We ran r2SCAN ΔSCF on r2SCAN+rVV10 geometries on a C atom (in a molecule with no bond to the surface; bonded to 3 H and O) of intact adsorbed MeOH on amorphous Si3N4 with 4.3 NH2 and 4.3 NH per nm² (coverage 0.86 per nm²) (remark: its lab check passed, but had no case like this; one small patch, and a learned potential made the glass; the surface is metastable, as it has a lower form) and found that its E_B(C 1s) (adsorbate-free surface E_vac = 0, calibrated to one experimental line) is 290.62 eV.